## reaction NbH3Cp2(g) + 4 SiH4(g) → NbSi2(s) + 2 cyclo[CH(SiH3)CHCHCHCH](g) + 13/2 H2(g)
ωB97M(2) with measured sublimation enthalpies and rev-vdW-DF2's formation energy of the solid results
remark: the same calculation in ωB97M-V missed its lab check
ΔH(298 K) of reaction: -0.84 eV